Si (silicon), Ga<sub>Si</sub>-Mn<sub>i</sub> complex, charge +1, spin 5/2, about C3v symmetry, nucleus: Si with 4 Si at 2.34 to 2.42 Å and 1 Mn at 2.52 Å, 2.52 Å from the atom with the most spin, mean of 3 alike / hybrid DFT (HSE06) / net spin within the atom's Voronoi cell 0.045 electrons / integrated s spin density inside the atomic PAW sphere -0.002 electrons / atomic p spin population ρ<sub>p</sub> (PAW sphere) 0.010 electrons / integrated d spin density inside the atomic PAW sphere 0.005 electrons